r²SCAN run on alpha-MnS (Fm-3m) finished: magnetic moment = 0.00 μ_B/atom
HSE run on monoclinic AgBi5S8 (#12) finished: magnetic moment = 0.00 μ_B/atom
r²SCAN run on trigonal TiCu4Al (#156) finished: magnetic moment = 0.00 μ_B/atom
r²SCAN run on orthorhombic HfNiH3 (#63) finished: magnetic moment = 0.00 μ_B/atom
r²SCAN run on orthorhombic Y6BiSe4 (#63) finished: magnetic moment = 0.00 μ_B/atom
r²SCAN run on Sr5Br8Cl2 (P4/n) finished: magnetic moment = 0.00 μ_B/atom
r²SCAN run on rhombohedral Na8As2Te (#166) finished: magnetic moment = 0.00 μ_B/atom
HSE run on Fe2GeO4 (Fd-3m) finished: magnetic moment = 0.00 μ_B/atom
r²SCAN+rVV10 run on defect chalcopyrite CdGa2Se4 (I-4) finished: magnetic moment = 0.00 μ_B/atom
r²SCAN run on hexagonal MnAu3 (#194) finished: magnetic moment = 0.00 μ_B/atom
r²SCAN run on orthorhombic Ti3Be2Si3 (#63) finished: magnetic moment = 0.00 μ_B/atom
r²SCAN run on orthorhombic Ta4BeB3 (#38) finished: magnetic moment = 0.00 μ_B/atom